| compound | system | theory | shortest bond from adsorbate O to surface Y [Å] | shortest bond from adsorbate Si to surface O [Å] | largest change in Si-O bond length on adsorption [Å] | largest change in C-O bond length on adsorption [Å] | largest change in C-H bond length on adsorption [Å] |
|---|---|---|---|---|---|---|---|
| Si(OEt)4 adsorbed on bare bixbyite Y2O3(111) | intact molecule, surface coverage 0.52 nm^-2 | r²SCAN+rVV10 | 2.40 | 1.67 | 0.198 | -0.019 | 0.013 |